According to MACE-MPA-0 (machine-learned potential), the (100) surface of NbSiAs (P4/nmm) (6.9 Å film) has a surface energy of 1.86 J/m².
According to SCAN, the (110) SrB6 surface (Pm-3m) (d_slab = 8.9 Å) (remark: doubtful: it includes the strain energy of another functional's geometry) has a surface energy of 3.09 J/m².
At the DFT (PBE) level, the (010) surface of YScN2 (C2/m) (8.3 Å film) shows a surface energy of 2.31 J/m².
At the PET-OMAD-S+D3(BJ) (machine-learned potential) level, the (11-20) InGaAsSb surface (P3m1) (d_slab = 10.7 Å) shows a surface energy of 0.73 J/m².